Computed values

Na2S4SnZn in I-42m
functional: PET-MAD-S 1.6 (machine-learned potential)
remark: without LO-TO splitting
highest phonon wavenumber at q = 0 (without LO–TO splitting): 333 cm-1

HfPo in F-43m
functional: PET-MAD-S 1.6 (machine-learned potential)
remark: without LO-TO splitting
highest phonon wavenumber at q = 0 (without LO–TO splitting): 144 cm-1

AlZnZr2 in Pmmm
functional: HSE06 hybrid DFT
remark: without LO-TO splitting
highest phonon wavenumber at q = 0 (without LO–TO splitting): 279 cm-1

GdSb2O4Cl in P4/mmm
functional: r2SCAN meta-GGA
remark: without LO-TO splitting
highest phonon wavenumber at q = 0 (without LO–TO splitting): 556 cm-1

CaZn2Sn2 in I4/mmm
functional: PET-OMat-S (machine-learned potential)
remark: without LO-TO splitting
highest phonon wavenumber at q = 0 (without LO–TO splitting): 176 cm-1

SrCd4Ge3 in P4/mmm
functional: SevenNet-0 (machine-learned potential)
remark: without LO-TO splitting
highest phonon wavenumber at q = 0 (without LO–TO splitting): 208 cm-1

AgCoNi2 in Imm2
functional: PET-OMat-S (machine-learned potential)
remark: without LO-TO splitting
highest phonon wavenumber at q = 0 (without LO–TO splitting): 274 cm-1

Hf3Mo2C3N2 in I4/mmm
functional: GGA-PBEsol
remark: without LO-TO splitting
highest phonon wavenumber at q = 0 (without LO–TO splitting): 677 cm-1

Au2Cu3O6Y in C2/m
functional: MACE-MPA-0 (machine-learned potential)
remark: without LO-TO splitting
highest phonon wavenumber at q = 0 (without LO–TO splitting): 658 cm-1

Au7Nb in Fm-3m
functional: PET-OMat-S (machine-learned potential)
remark: without LO-TO splitting
highest phonon wavenumber at q = 0 (without LO–TO splitting): 153 cm-1

Nb2FeNi9 in P4/mmm
functional: GGA-PBEsol
remark: without LO-TO splitting
highest phonon wavenumber at q = 0 (without LO–TO splitting): 268 cm-1

Ag6CoCu5 in Immm
functional: EAM (force field)
remark: without LO-TO splitting
highest phonon wavenumber at q = 0 (without LO–TO splitting): 213 cm-1

CNbV2 in Cmcm
functional: PET-OMat-S (machine-learned potential)
remark: without LO-TO splitting
highest phonon wavenumber at q = 0 (without LO–TO splitting): 533 cm-1

B5N4As in Imm2
functional: PET-MAD-S 1.6 (machine-learned potential)
remark: without LO-TO splitting
highest phonon wavenumber at q = 0 (without LO–TO splitting): 1091 cm-1

Ti2MnPt2CuMg2 in P-4m2
functional: r2SCAN meta-GGA
remark: without LO-TO splitting
highest phonon wavenumber at q = 0 (without LO–TO splitting): 354 cm-1

Ag2CuGa2 in I4mm
functional: GGA-PBEsol
remark: without LO-TO splitting
highest phonon wavenumber at q = 0 (without LO–TO splitting): 201 cm-1

C2H5N7O4 in P2_1/c
functional: HSE06+D3(BJ)
remark: without LO-TO splitting
highest phonon wavenumber at q = 0 (without LO–TO splitting): 3468 cm-1

Mo4RuTi5 in P4/mmm
functional: MACE-MPA-0 (machine-learned potential)
remark: without LO-TO splitting
highest phonon wavenumber at q = 0 (without LO–TO splitting): 286 cm-1

Au3Pd7 in C2/m
functional: GGA-PBEsol
remark: without LO-TO splitting
highest phonon wavenumber at q = 0 (without LO–TO splitting): 208 cm-1

CdMgSe6Zn4 in P3m1
functional: r2SCAN meta-GGA
remark: without LO-TO splitting
highest phonon wavenumber at q = 0 (without LO–TO splitting): 325 cm-1

Ge2HgS2Te in P-3m1
functional: MACE-MPA-0 (machine-learned potential)
remark: without LO-TO splitting
highest phonon wavenumber at q = 0 (without LO–TO splitting): 177 cm-1

Ge2La3Pd2 in Immm
functional: PET-OMat-S (machine-learned potential)
remark: without LO-TO splitting
highest phonon wavenumber at q = 0 (without LO–TO splitting): 189 cm-1

TaPd2Cu in I4/mmm
functional: r2SCAN meta-GGA
remark: without LO-TO splitting
highest phonon wavenumber at q = 0 (without LO–TO splitting): 222 cm-1

CFN in I4mm, at 4 GPa
functional: PET-OMAD-S+D3(BJ) (machine-learned potential)
remark: without LO-TO splitting
highest phonon wavenumber at q = 0 (without LO–TO splitting): 2376 cm-1

InZr2 in Cmcm
functional: r2SCAN meta-GGA
remark: without LO-TO splitting
highest phonon wavenumber at q = 0 (without LO–TO splitting): 189 cm-1

UAsS in I4/mmm
functional: GGA-PBEsol
remark: without LO-TO splitting
highest phonon wavenumber at q = 0 (without LO–TO splitting): 286 cm-1

Pd2Ni2In2BiSb in Pm
functional: PET-OMat-S (machine-learned potential)
remark: without LO-TO splitting
highest phonon wavenumber at q = 0 (without LO–TO splitting): 220 cm-1

TiPtGe in P4/nmm
functional: GGA-PBEsol
remark: without LO-TO splitting
highest phonon wavenumber at q = 0 (without LO–TO splitting): 307 cm-1

La4Ni3O10Zn in P-1
functional: PET-OMat-S (machine-learned potential)
remark: without LO-TO splitting
highest phonon wavenumber at q = 0 (without LO–TO splitting): 628 cm-1

HgSSe3Zn3 in Pm
functional: Stillinger-Weber (force field)
remark: without LO-TO splitting
highest phonon wavenumber at q = 0 (without LO–TO splitting): 425 cm-1

CrFe2Pt in I-4m2
functional: GGA-PBEsol
remark: doubtful; without LO-TO splitting
highest phonon wavenumber at q = 0 (without LO–TO splitting): 264 cm-1

BeHgCdS3 in Imm2
functional: MACE-MPA-0 (machine-learned potential)
remark: without LO-TO splitting
highest phonon wavenumber at q = 0 (without LO–TO splitting): 476 cm-1